Calculated properties

| Crystal | Space group | Case | Method | Result |
|---|---|---|---|---|
| Fe2Ga2O5 | P-3m1 | spins alternating (11-20) planes | PBEsol+SOC | density of states N(E) averaged over approximately E_F ± 0.4 eV 0.622 states/eV per atom; highest spin moment of any atom 3.590 μB; maximum magnitude of the site-projected orbital moment 0.094 μB |
| AgInSe2 | R3m, #160 | - | r2SCAN | density of states N(E) averaged over approximately E_F ± 0.4 eV 0.140 states/eV per atom |
| Nb3Si5C8 | P3m1 | at 9 GPa | optPBE-vdW | density of states N(E) averaged over approximately E_F ± 0.4 eV 0.366 states/eV per atom |
| HfVPd10 | C2/m, #12 | - | PBEsol | density of states N(E) averaged over approximately E_F ± 0.4 eV 0.831 states/eV per atom; spin polarisation near the Fermi level 17.30 %; highest spin moment of any atom 0.738 μB |